DFT results

diniobium nitride (Nb2N) (P-31m), C_i, a further low-energy defect structure, host N dislodged to an off-lattice position by C taking its site, 6 Nb and 1 N around the C atom, which lies 0.14 Å from the closest ideal N site by RPBE on rescaled r2SCAN geometries (remark: not checked against measurements; the lowest interstitial has a host atom off its site, which may take a high barrier to reach) → relative energy (above r2SCAN's most stable site, which has C next to 6 Nb, host N displaced off the lattice sites; without zero-point energy) 0.04 eV
Cr adatom at a close-packed Ir(100) step by r2SCAN+rVV10 (remark: this method missed its lab check on metal adatoms) → adsorption energy at the step's foot, from the free atom (negative if bound) -4.721 eV
unmodified NiAl (110) surface, ordered monolayer of the phosphonic acid C7H9O3P (R-PO(OH)2 → RPO3H* + ½ H2, R = benzyl) by rev-vdW-DF2 (remark: not checked against measurements; a small difference, which magnifies errors) → reaction energy per added molecule (on going from 3.46 to 4.33 per nm², negative if favourable) -2.4 eV
free-standing (111) slab of polar orthorhombic (Pca21) HfO2 with 6 cation layers, P ∥ c, 1 OH⁻ (positive face) and 1 H⁺ (negative face) per 45 Å² cell, with 2 Gd in place of Hf and 1 missing O, dopants in the −P face's outermost cation layer by r2SCAN on r2SCAN+rVV10 geometries (remark: not checked against measurements; includes a lasting rearrangement of the host) → solution energy (taking up bixbyite Gd2O3 and giving off monoclinic HfO2) -0.517 eV per Gd
aqueous oxidation of the Si-Si bond of SiH(OSiH3)(SiH3)-SiH3 (a cluster model of silicon's native oxide) by H2O2 with F⁻, 3 extra explicit H2O, preassociated etchant at 1 mol/L, multistep oxidation by PBE0-D3(BJ)/SMD//B3LYP-D4 (remark: this method missed its lab check; the change with temperature is unreliable) → log10 of the Eyring rate per bond in s⁻¹ (80 °C, 1 mol/L of preassociated etchant) 1.0
amorphous In-Ga-Zn-O (In:Ga:Zn = 2:1:2), O atom (neighbours Zn at 1.96 Å (which has 4 O), Ga at 2.04 Å (5 O), In at 2.11 Å (6 O), Zn at 2.24 Å (5 O); 3.94 Å from the defect) at an O vacancy holding two H (charge 0; as two H on metals; the missing O was bonded to 2 In and 1 Zn; nearest metals Zn at 2.0 Å, In at 2.1 Å, Zn at 2.9 Å, In at 3.1 Å and Zn at 3.4 Å) by LAK on r2SCAN geometries (remark: such values missed their lab check; a learned potential made the glass; includes a lasting rearrangement of the glass) → quadrupole coupling C_Q of ¹⁷O 2.85 MHz, field-gradient asymmetry η 0.66
aminated monoclinic HfO2(001), with 3.8 bridging NH2 and 3.8 bridging OH per nm², O atom (bonded to N and Hf of the surface) of adsorbed atomic O, coverage 0.95 per nm² by r2SCAN+rVV10 (remark: the surface is metastable, as it has a lower form; at best metastable, as a reacted form is lower; a bond of the surface opens) → bond length O-N (to the surface) 1.43 Å, bond length O-Hf (to the surface) 2.07 Å, height above the adsorbate-free surface's top heavy atom 0.8 Å
indium gallium oxide (amorphous, 1 In per 5 Ga), O atom (bonded to 3 Ga; 3.19 Å from the defect) at an O vacancy (charge 0; the missing O was bonded to 3 Ga; nearest metals Ga at 1.5 Å, Ga at 1.7 Å, Ga at 1.9 Å, Ga at 3.6 Å and Ga at 3.6 Å) by HSE06 on r2SCAN geometries (remark: such values missed their lab check; a learned potential made the glass) → quadrupole coupling C_Q of ¹⁷O 6.21 MHz
MeOH adsorbed on bare Si(111), with adatoms and rest atoms (2×2), adsorbed as the whole molecule, 0.65 per square nanometre by rev-vdW-DF2//r2SCAN+rVV10 (remark: the same calculation in r2SCAN+rVV10 missed its lab check) → adsorption energy (negative if bound) -0.46 eV
monoclinic gallium(III) oxide, Ti_Ga–O_i, charge 0, spin 1/2, on the Ga site with 6 O at a mean 2.00 Å, about C1 symmetry, nucleus: Ti with 7 O at 1.92 to 2.22 Å, part of the defect, 1.93 Å from the atom with the most spin by PBEsol on HSE06 geometries (remark: this charge is never the stable one) → net spin on the atom (in its Voronoi cell) -0.013 electrons
bare Mo(110), band of the antisymmetric deformation of CH3 bonded to Al (mixed with the antisymmetric deformation of CH3 bonded to Al and Mo; 2 modes per cell) at the reacting site after the step AlMe3 → AlMe2* + Me*, 1.1 nm² cell by rev-vdW-DF2 (remark: not checked against measurements; the product may have lower forms) → infrared intensity (per cell, field normal to the surface) 2.0 km/mol
monoclinic P21/c ZrO2 co-doped with Ge (3.12%) and Ce (3.12%) on the cation sublattice, cell and ions relaxed to zero stress, single Zr30GeCeO64 SQS cell by r2SCAN+rVV10 → mean Bader charge of Ge 2.51 e, mean Bader charge of Zr 2.68 e, mean Bader charge of Ce 2.41 e, mean Bader charge of O -1.33 e
rhombohedral BTO, Mg_Ba by r2SCAN (remark: this charge state isn't settled) → Bader charge of the Mg atom (defect charge +3) 1.79 e
Ti2AlN (P63/mmc), vacancy-mediated migration of Sb, Al-site substitutional–vacancy pair, vacancy also on the Al site by PBEsol on r2SCAN geometries (remark: not checked against measurements; activation energies built on it missed their lab check) → migration barrier (within the (001) plane) 0.81 eV, top of the highest hop in which the guest moves (above the lowest guest-vacancy pair) 0.55 eV
regular Si atom (as a self-trapping site) near the interface of La-doped HfO2/SiO2 on Si(001), 2.0 Å into the amorphous SiO2 from interface 4, the lower (001) face of Si against SiO2, at a site bonded to 4 O, Fermi level at the VBM of Si by r2SCAN (remark: one site in one model; not checked against measurements) → formation energy from the neutral site as built (charge 0) 0.00 eV
Si-H bond cleavage in Si(SiH3)3-H (Si cluster model) by aqueous F⁻, plus 6 explicit H2O, etchant conc. 1 M, proceeding associatively by LC-ωPBE-D3(BJ)/SMD//B3LYP-D4 (remark: this method missed its lab check) → Gibbs energy barrier at 25 °C (largest rise from the reactants or any minimum reached first) 119.9 kJ/mol, log10 of the Eyring rate per bond in s⁻¹ (25 °C, 1 mol/L of etchant) -8.2
gas-phase protolysis MoH2(EtCp)2 + HCOOH → MoH2(EtCp)(HCOO) + EtCpH, EtCpH: 1-ethylcyclopentadiene by ωB97M-V//ωB97X-D3(BJ) (remark: this method missed its lab check on activation energies; the saddle lies below the separated products) → activation enthalpy at 298 K (from separated reactants, singlet path) 137.7 kJ/mol
β-Si3N4(10-10) with 4.5 NH2 and 4.5 NH per nm², etch step (*N)3SiF + HCl(g) → (*N)2SiClF + *NH (HCl breaking the Si-N back bond), 1.32 nm² cell by HSE06-D3(BJ)//r2SCAN+rVV10 with a ωB97M-V cluster correction (remark: not checked against measurements; a proton is already shared or passed in the adsorbed state) → adsorption energy before reaction (negative if bound) -1.29 eV
one N2 molecule on free-standing pristine graphene by HSE06-D3(BJ) on r2SCAN+rVV10 geometries (remark: r2SCAN+rVV10 missed its lab check on the few such cases measured) → adsorption energy (in its physisorption well, negative if bound) -0.122 eV
α-titanium, Pd–vacancy pair moving on the Ti sublattice, path: the lowest for long-range travel within one plane by r2SCAN (remark: a rival form or path lies close; the same calculation in PBEsol missed its lab check) → migration volume (positive if pressure raises the barrier) -0.1 Å³, slope of the migration barrier with tensile biaxial strain in the (001) plane -23 meV/%, slope of the migration barrier with tensile strain under uniaxial stress along [100] (minimum over orientations) -31 meV/%, slope of the migration barrier with tensile strain under uniaxial stress along [100] (maximum over orientations) 40 meV/%
α-quartz silica, Al_Si–Li_i, charge 0, atom: O with 1 Si at 1.60 Å, 1 Al at 1.77 Å and 1 Li at 1.92 Å, 1.8 Å from the defect by r2SCAN → Bader charge of O (ground state) -1.62 e, change in the Bader charge of O (from the perfect crystal) 0.00 e
bare (100) facet of CoO, reaction CoCl2(CO)* + 2 H* (on O) → Co vacancy holding 2 H + CoCl2(CO)(g) at a top Co atom (originally bonded to 5 O), 1.42 nm² surface cell by r2SCAN+rVV10 (remark: not checked against measurements; a state may be metastable; a structure isn't fully relaxed; another spin state is close in energy; its electronic state is in doubt) → desorption energy of the etch product 3.46 eV
abstraction reaction of Al(CH3CH(CH3)O)(CH3)2 with O in the gas phase, yielding Al(CH3C(CH3)O)(CH3)2 and OH by ωB97M-V//ωB97X-D3(BJ) (remark: this method missed its lab check on activation energies; the saddle lies below the separated products) → activation enthalpy at 298 K (from separated reactants, triplet path) -124.6 kJ/mol
clean MgO(100) slab, W atom (bonded to 4 N, and to O of the surface) of intact adsorbed W(NtBu)2(NMe2)2, coverage 0.57 × 10¹⁴ cm⁻² by r2SCAN ΔSCF on r2SCAN+rVV10 geometries (remark: its lab check passed, but had no case like this; its calibration, in a metal, may not carry over; less sure for a transition metal in a compound) → core-level W 4f7/2 binding energy (from the vacuum level of the adsorbate-free surface, calibrated to one measured line) 37.94 eV
(001)-oriented silicon strained +1.5% in plane, with its 2×1 surface capped by hydrogen, neutral Sb atom on Si's site, 2.44 nm² supercell by HSE06-D3(BJ)//r2SCAN+rVV10 (remark: r2SCAN+rVV10 missed its lab check; a state is metallic, and so sensitive to the k-mesh; its electronic state is in doubt) → segregation energy from the ninth atomic layer to the sixth atomic layer (negative if favourable) -0.04 eV, segregation energy from the ninth atomic layer to the top atomic layer, with that site's H gone to the gas as ½ H2 (negative if favourable) -1.03 eV
an extra Co atom in amorphous GeO2, charge 0, mean over cells by DD-PBE0 on r2SCAN geometries (remark: not checked against measurements; a learned potential made the glass) → barrier to migrate 10 Å from its lowest site 3.80 eV
alpha-aluminum oxide (R-3c), Ir_i, charge-state-specific ground-state geometry by HSE06 (remark: the supercell may bias an open shell's anisotropy; not checked against measurements) → transition level above the valence band top at a hydrostatic volume change of -1.5% (+2/+1) 4.578 eV, transition level above the valence band top at a hydrostatic volume change of +1.5% (+2/+1) 4.523 eV, transition level above the valence band top at -2% biaxial strain in the (001) plane (+2/+1) 4.565 eV, transition level above the valence band top at +2% biaxial strain in the (001) plane (+2/+1) 4.283 eV, transition level above the valence band top at -1% strain under uniaxial stress along [100] in the most favourable orientation (+2/+1) 4.549 eV, transition level above the valence band top at +1% strain under uniaxial stress along [100] in the most favourable orientation (+2/+1) 4.495 eV
gallium zinc oxide (amorphous, 1 Ga per 5 Zn), mean spectrum of 8 random O atoms, sample 2, generated by quenching, no defect introduced, smeared by 1 eV, energy axis anchored to the peak position measured for ZnO by LAK with a full core hole on r2SCAN geometries (remark: not checked against measurements; a learned potential made the glass) → peak cross-section of the O K-edge absorption (1st of 2 peaks) 0.96 Mb, peak cross-section of the O K-edge absorption (2nd of 2 peaks) 0.85 Mb
hydroxylated hexagonal La2O3(0001) (10.0 OH/nm²), Ta atom (in Cl4Ta; bonded to 4 Cl, and to O of the surface) of the adsorbed product of the step O-H* + TaCl5 → O-TaCl4* + HCl, coverage 0.83 × 10¹⁴ cm⁻² by r2SCAN+rVV10 (remark: one of several forms of this termination; the surface is metastable, as it has a lower form; the product may have lower forms) → shortest bond length Ta-Cl 2.35 Å, longest bond length Ta-Cl 2.38 Å, bond length Ta-O (to the surface) 1.74 Å, height above the adsorbate-free surface's top heavy atom 1.9 Å
wurtzite aluminum nitride, Hf_Al–H_i, charge state -1, C1 symmetry by PBEsol at r2SCAN's lattice → mean distance from H to 2 Al neighbours (for the defect's H) 1.811 Å
4H-SiC(0001) with one OH on each top Si atom, reaction O-H* + WF6 → O-WF5* + HF (first ligand exchange), 0.98 nm² surface cell by transition-state theory on HSE06-D3(BJ)//r2SCAN+rVV10 (remark: r2SCAN+rVV10 missed its lab check on barriers; a lower path may exist; on the hexagonally stacked one of this polytype's two terraces) → log10 of the rate constant of crossing the barrier in s⁻¹ (from the adsorbed state, 300 °C) 2.7, log10 of the rate constant of crossing the barrier in s⁻¹ (from the adsorbed state, 400 °C) 3.8
adsorbate-free Ru(0001), band of the skeletal bend at N bonded to two C, Hf and Ru (the lower in wavenumber of 2 such; one mode per cell) at the reacting site after the step Hf(NMe2)4 → Hf(NMe2)3* + NMe2*, cell area 1.0 nm² by PBEsol (remark: not checked against measurements; the product may have lower forms) → infrared intensity (per cell, field normal to the surface) 0.4 km/mol